{"compound": "TlSmS2", "space_group": "R-3m", "system": "carriers: both", "method": "PBEsol, with HSE06's band energies", "thermopower magnitude at a hole density of 10¹⁸ cm⁻³ from the same model [uV/K]": 330, "ρ_acoustic/ρ_total for holes, to the nearest 5% [%]": 0.0, "hole DOS effective mass from the HSE06 band structure [m_0]": 0.35, "ambipolar mobility μ_a [cm²/Vs]": 21}